## gaseous GeCl2(OMe)⁻, singlet, anion of: dichloro(methoxo)germanium
ωB97X-D3(BJ) results
zero point energy (ZPE): 1.196 eV
lowest harmonic vibrational frequency: 72 cm-1
highest harmonic vibrational frequency: 3070 cm-1

## gaseous Hf(OMe)4(OH2), name: aquatetramethoxohafnium
ωB97X-D3(BJ) results
zero point energy (ZPE): 5.209 eV

## gaseous SnCl3(OEt), name: trichloro(ethoxo)tin
ωB97X-D3(BJ) results
zero point energy (ZPE): 2.033 eV

## gaseous Ir(thd)⁺, doublet, cation of: (2,2,6,6-tetramethyl-3,5-heptanedionato)iridium
ωB97X-D3(BJ) results
zero point energy (ZPE): 7.765 eV

## gaseous Cu(NEtMe), name: (ethylmethylamido)copper
ωB97X-D3(BJ) results
zero point energy (ZPE): 2.980 eV

## gaseous InCl(OiPr)⁻, singlet, anion of: chloro(isopropoxo)indium
ωB97X-D3(BJ) results
zero point energy (ZPE): 2.661 eV

## gaseous Sb(OMe)⁻, doublet, anion of: methoxoantimony
ωB97X-D3(BJ) results
zero point energy (ZPE): 1.099 eV
lowest harmonic vibrational frequency: 111 cm-1
highest harmonic vibrational frequency: 2994 cm-1

## gaseous GaHMe⁻, singlet, anion of: hydrido(methyl)gallium
ωB97X-D3(BJ) results
zero point energy (ZPE): 1.043 eV
lowest harmonic vibrational frequency: 139 cm-1
highest harmonic vibrational frequency: 3084 cm-1

## gaseous PbI2⁺, doublet, rearranged, cation of: lead diiodide
ωB97X-D3(BJ) results
zero point energy (ZPE): 0.028 eV

## gaseous TeCl(NHMe)⁻, doublet, anion of: chloro(methylamido)tellurium
ωB97X-D3(BJ) results
zero point energy (ZPE): 1.463 eV
lowest harmonic vibrational frequency: 44 cm-1
highest harmonic vibrational frequency: 3589 cm-1

## gaseous PbS2⁺, doublet, cation of: lead disulfide
ωB97X-D3(BJ) results
zero point energy (ZPE): 0.064 eV

## gaseous GeH3(iPr)⁺, doublet, cation of: isopropylgermane
ωB97X-D3(BJ) results
zero point energy (ZPE): 3.125 eV